Calculated properties

formula	functional	remark	SD over samples of the activation energy for defect diffusion (charge +1, 100–400 °C) [eV]
H at an interstitial site in amorphous In-Ga-Zn oxide (In:Ga:Zn = 5:1:3 at. ratio)	HISS + transition-state theory with r2SCAN prefactors	a learned potential made the glass; the activation energy is too high, to judge by measurements	0.25